According to ωB97M-V/SMD//B3LYP-D4 with no outer waters, [Zr(NH2O)(OH)(H2O)5]2+ in water (distorted dodecahedral, singlet, ligand bound by 1 O on N and 1 amine N; ligand, in any protonation state: hydroxylamine) has an intrinsic atomic orbital partial charge on zirconium of 1.71 e, a q_IAO(NH2O ligand) of -0.25 e, a mean q_IAO per H₂O ligand of 0.20 e, an IAO charge on the hydroxide ligand of -0.44 e and a net atomic charge of the most positive H from IAO population analysis of 0.446 e.
According to ωB97M-V/SMD//B3LYP-D4 with no outer waters, [Zr(C2F3O2)(OH)3(H2O)2] dissolved in water (distorted octahedral, singlet, ligand bound by 1 carboxyl O; ligand, in any protonation state: trifluoroacetate) has an intrinsic atomic orbital partial charge on zirconium of 1.73 e, an intrinsic atomic orbital charge on the trifluoroacetate ligand of -0.67 e, a mean q_IAO per H₂O ligand of 0.15 e, an average IAO charge per hydroxide ligand of -0.45 e and a net atomic charge of the most positive H from IAO population analysis of 0.439 e.
At the ωB97M-V/SMD//B3LYP-D4 with no outer waters level, [Zr(OH)3(H2O)3]+ (solvent: water) (singlet state, distorted octahedral geometry) shows an intrinsic atomic orbital partial charge on zirconium of 1.76 e, an average IAO charge per hydroxide ligand of -0.44 e, a mean q_IAO per H₂O ligand of 0.18 e and a net atomic charge of the most positive H from IAO population analysis of 0.443 e.